First-principles data

rev-vdW-DF2 on r2SCAN+rVV10 geometries gives the reaction Si-C + HF → Si-F + H-C of one molecule with one Si-C bond in hydrogenated amorphous silicon carbide (SiC:H) with 42% H (modelled as Si40C44H60) (lowest found in a search over such bonds) (remark: the same calculation in r2SCAN+rVV10 missed its lab check on reaction energies; the glass is a bond-switching model) a ΔrE relative to the infinitely separated molecule and glass, negative if exoergic of -1.90 eV. scalar-relativistic r2SCAN gives a pair of neutral Ca and Rb atoms in vacuum (lowest electronic state found, positive when Rb carries the partial positive charge) a dipole moment with the atoms 2 Å apart of 2.13 D, a dipole moment with the atoms 2.2 Å apart of 3.35 D, a dipole moment with the atoms 2.4 Å apart of 4.15 D, a dipole moment with the atoms 2.6 Å apart of 4.65 D, a dipole moment with the atoms 2.8 Å apart of 4.98 D and a dipole moment with the atoms 3 Å apart of 5.24 D. PBEsol + Boltzmann transport with a constant mean free path gives CaPb in P4/mmm (r2SCAN structure) (remark: the same calculation in r2SCAN missed its lab check; the lattice has imaginary phonons at 295 K in one or more functionals; the mean Hall coefficient's sign depends on the scattering that is assumed; so anisotropic that a polycrystal's value can lie far from the mean) an ordinary low-field Hall coefficient RH for B ∥ a at 295 K (negative for electrons) of 2.72 ×10⁻¹⁰ m³/C, an ordinary part of the weak-field Hall coefficient at 295 K for H//c (RH < 0 if electron-like) of -0.965 ×10⁻¹⁰ m³/C and an orientation-averaged normal Hall coefficient at 295 K (low field, negative for n-type conduction) of 1.49 ×10⁻¹⁰ m³/C. ωB97X-D3(BJ) predicts that the gas-phase oxidative addition IrCp + SiH2Cl2 → IrH(SiHCl2)Cp has a ΔSr(T = 298 K, P = 1 bar) of -194.0 J/(mol K) and a zero-point vibrational energy contribution to the heat of reaction of 8.5 kJ/mol. HSE06 gives interstitial H near the Si0.5Ge0.5/Si(001) heterointerface, Si0.5Ge0.5 coherent with the Si substrate (4.1 Å into Si from interface 1, 2 Si bonds at q = +1, 1 Si bonds at q = -1) (remark: one site in one model) a net spin moment, q = +1 of 0.00 μ_B, a d(H–Si), shortest bond of the H atom, q = +1 of 1.587 Å and an IAO charge of the H atom, charge state +1 of -0.14 e. PBEsol ΔSCF on HSE06 geometries gives an O atom (bonded to 2 Si at 1.63 Å with an angle of 135°; 2.9 Å into the amorphous SiO2 from the Si/SiO2 interface at the channel's upper face) in a stack of HfO2/SiO2 on Si(001) (remark: atoms' shifts narrowly missed their lab check; one small model of the interface) an O 1s core-level shift relative to the mean binding energy inside the amorphous SiO2 on the channel's top face of 0.02 eV, an O 1s initial-state shift with respect to the average binding energy in the interior of the amorphous SiO2 on top of the channel of -0.03 eV and a final-state (FS) part of the oxygen 1s photoemission shift, measured from the average line inside the amorphous SiO2 atop the channel of 0.05 eV. PBE0-D3(BJ) on r2SCAN+rVV10 geometries predicts that one Kr atom in standard-density a-SiO2 network prepared by the bond-switch technique (remark: not checked against measurements; the glass is a bond-switching model) has a median over 5 cells of the minimum solution energy (relative to the free gas, negative if bound) of -0.28 eV. harmonic transition-state theory on r2SCAN+rVV10//rev-vdW-DF2 gives dissociation of adsorbed CH2C(CH2)NH2 into adsorbed CH2C(CH2)NH and an adsorbed H atom on Ni-terminated δ-Ni2Si(100) (axes b < a < c) (remark: the same calculation in rev-vdW-DF2 missed its lab check on barriers) a log10 k_fwd (s⁻¹) at 200 °C of 0.9, a log10 k_fwd (s⁻¹) at 300 °C of 3.1, a log10 k_fwd (s⁻¹) at 400 °C of 4.7 and a log10 of the reverse rate constant in s⁻¹ at 300 °C, per site at unit coverages of 5.9. r2SCAN+rVV10 gives HCl adsorbed on GaN(0001), with H on three in four of the top Ga atoms (coverage 0.95 per nm², intact) (remark: not checked against measurements; the slab has an unscreened polarization field; at best metastable, as a reacted form is lower in r2SCAN+rVV10) an adsorption energy, negative when adsorption is favourable of -0.13 eV. r2SCAN+rVV10 predicts that InMe3 adsorbed on bare TiN(100) (coverage 0.86 per nm², intact) has a slab deformation energy of 0.11 eV, an adsorbate distortion energy of 0.30 eV, an interaction energy of adsorbate and substrate frozen in their adsorbed geometries of -1.89 eV and a nonlocal dispersion contribution to the adsorption energy of -0.54 eV. PBEsol + Boltzmann transport with a constant relaxation time gives cubic Ca3Ir4Si4 in I-43m (r2SCAN-relaxed structure) (remark: the same calculation in r2SCAN missed its lab check on Hall coefficients for a constant mean free path) a weak-field ordinary Hall coefficient at 295 K of -22.7 ×10⁻¹⁰ m³/C. RPBE on r2SCAN geometries predicts that Hf_Ru at the (111) CTB in cubic ruthenium in Fm-3m (remark: not checked against measurements) has an E_seg at the site nearest the fault plane, negative for binding of 0.246 eV and a minimum segregation energy among sites near the fault, negative if attractive of -0.083 eV.